First-principles data

Formula  Case  Method  Remark  Initial-state ΔBE(Ga 1s) vs. the Ga mean in the defect-free film [eV]  Ga 1s binding energy shift in the initial-state approximation, relative to the same atom without the defect [eV]
amorphous In-Ga-Zn-O (In:Ga:Zn = 2:3:1)  Ga atom (bonded to 5 O; 3.59 Å from the defect) at an O vacancy (charge +2; the missing O was bonded to 1 In and 2 Ga; nearest metals Ga at 2.3 Å, Ga at 2.4 Å, In at 2.6 Å, Zn at 2.8 Å and Ga at 3.1 Å)  r2SCAN meta-GGA  not checked against measurements; a learned potential made the glass; includes a lasting rearrangement of the glass; without the cell's charged background, about 0.2 eV higher per unit of positive charge; with the core hole its sign may differ  -0.32  -0.12
Ga₂O₃ in the amorphous state  Ga atom (bonded to 5 O; 3.65 Å from the defect) at an O vacancy holding one H (charge +1; as H on metal; the missing O was bonded to 3 Ga; nearest metals Ga at 1.7 Å, Ga at 1.9 Å, Ga at 2.8 Å, Ga at 2.9 Å and Ga at 3.2 Å)  r2SCAN meta-GGA  not checked against measurements; a learned potential made the glass; without the cell's charged background, about 0.2 eV higher per unit of positive charge; with the core hole its sign may differ  -0.15  0.01
a-InGaO (In:Ga = 1:2)  Ga atom (bonded to 5 O; 3.26 Å from the defect) at interstitial H (charge -1; as a hydroxyl; nearest metals Ga at 2.5 Å, Ga at 2.6 Å, In at 2.9 Å, In at 3.1 Å and Ga at 3.3 Å)  r2SCAN meta-GGA  not checked against measurements; a learned potential made the glass; it may ionize in a larger cell; metals trap two of the electrons, and in HSE06 such forms are almost never as stable as charge +1; without the cell's charged background, about 0.2 eV higher per unit of positive charge; with the core hole its sign may differ  0.33  0.14
a-GaZnO (Ga:Zn = 5:1)  Ga atom (bonded to 4 O; 3.70 Å from the defect) at interstitial H (charge -1; as a hydroxyl; nearest metals Ga at 2.4 Å, Ga at 2.5 Å, Ga at 2.6 Å, Ga at 2.6 Å and Ga at 2.9 Å)  r2SCAN meta-GGA  not checked against measurements; a learned potential made the glass; metals trap two of the electrons; includes a lasting rearrangement of the glass; without the cell's charged background, about 0.2 eV higher per unit of positive charge; with the core hole its sign may differ  0.03  -0.03
amorphous In-Ga-Zn oxide (In:Ga:Zn = 1:4:1)  Ga atom (bonded to 5 O; 3.84 Å from the defect) at an O vacancy (charge 0; the missing O was bonded to 1 Ga and 2 Zn; nearest metals Zn at 1.5 Å, Ga at 1.7 Å, Zn at 1.9 Å, Ga at 3.2 Å and In at 3.6 Å)  r2SCAN meta-GGA  not checked against measurements; a learned potential made the glass; includes a lasting rearrangement of the glass; with the core hole its sign may differ  0.07  0.05
amorphous In-Ga-Zn oxide (In:Ga:Zn = 1:1:4)  Ga atom (bonded to 4 O; 3.76 Å from the defect) at an O vacancy (charge +2; the missing O was bonded to 4 Zn; nearest metals Zn at 1.9 Å, Zn at 2.0 Å, Zn at 2.2 Å, Zn at 2.5 Å and Zn at 3.4 Å)  r2SCAN meta-GGA  not checked against measurements; a learned potential made the glass; includes a lasting rearrangement of the glass; without the cell's charged background, about 0.2 eV higher per unit of positive charge; with the core hole its sign may differ  0.25  0.01
amorphous In-Ga oxide (In:Ga = 2:1)  Ga atom (bonded to 4 O; 3.08 Å from the defect) at interstitial H (charge +1; as a hydroxyl; nearest metals In at 2.4 Å, In at 2.4 Å, In at 3.0 Å, Ga at 3.1 Å and Ga at 3.1 Å)  r2SCAN meta-GGA  not checked against measurements; a learned potential made the glass; without the cell's charged background, about 0.2 eV higher per unit of positive charge; with the core hole its sign may differ  0.16  -0.13
a-InGaO (In:Ga = 1:1)  Ga atom (bonded to 4 O; 3.64 Å from the defect) at interstitial H (charge -1; as H on metal; nearest metals Ga at 1.7 Å, In at 1.8 Å, Ga at 2.7 Å, In at 3.1 Å and Ga at 3.3 Å)  r2SCAN meta-GGA  not checked against measurements; a learned potential made the glass; usually not the lowest form at this charge; includes a lasting rearrangement of the glass; without the cell's charged background, about 0.2 eV higher per unit of positive charge; with the core hole its sign may differ  0.24  0.14
amorphous In-Ga-Zn-O (In:Ga:Zn = 3:2:1)  Ga atom (neighbours O at 1.82, 1.83, 1.84 and 1.93 Å; nearest metal In at 3.10 Å; 2.08 Å from the defect) at an O vacancy (charge +2; the missing O was bonded to 1 In, 1 Ga and 1 Zn; nearest metals Ga at 2.1 Å, Zn at 2.1 Å, In at 2.2 Å, Ga at 3.1 Å and Ga at 3.3 Å)  r2SCAN meta-GGA  not checked against measurements; a learned potential made the glass; without the cell's charged background, about 0.2 eV higher per unit of positive charge; with the core hole its sign may differ  0.58  0.73
a-InGaO (In:Ga = 1:5)  Ga atom (bonded to 4 O; 3.38 Å from the defect) at an O vacancy with two H 4.0 and 5.8 Å away (charge +2; as one H on metal and a hydroxyl; the missing O was bonded to 3 Ga; the metals nearest to the vacant site are Ga at 2.1 Å, Ga at 2.2 Å, Ga at 2.6 Å, Ga at 2.8 Å and Ga at 3.0 Å)  r2SCAN meta-GGA  not checked against measurements; a learned potential made the glass; includes a lasting rearrangement of the glass; without the cell's charged background, about 0.2 eV higher per unit of positive charge; with the core hole its sign may differ  -0.12  0.02
a-GaZnO (Ga:Zn = 2:1)  Ga atom (with a share of the trapped electrons; neighbours O at 1.85, 1.88 and 1.90 Å; nearest metal Zn at 2.49 Å; 4.39 Å from the defect) at interstitial H (charge -1; as a hydroxyl; nearest metals Ga at 2.3 Å, Zn at 2.4 Å, Ga at 2.5 Å, Ga at 2.5 Å and Zn at 2.7 Å)  r2SCAN meta-GGA  not checked against measurements; a learned potential made the glass; metals trap two of the electrons; includes a lasting rearrangement of the glass; without the cell's charged background, about 0.2 eV higher per unit of positive charge; with the core hole its sign may differ  0.01  0.44
amorphous In-Ga-Zn-O (In:Ga:Zn = 3:1:1)  Ga atom (bonded to 5 O; 3.49 Å from the defect) at an O vacancy with one H 3.6 Å away (charge -1; as H on metal; the missing O was bonded to 2 In and 1 Zn; the metals nearest to the vacant site are In at 1.6 Å, In at 2.1 Å, In at 2.2 Å, Zn at 2.6 Å and Zn at 3.1 Å)  r2SCAN meta-GGA  not checked against measurements; a learned potential made the glass; it may ionize in a larger cell; metals trap two of the electrons, and in HSE06 such forms are almost never as stable as charge +1; without the cell's charged background, about 0.2 eV higher per unit of positive charge; with the core hole its sign may differ  0.06  0.04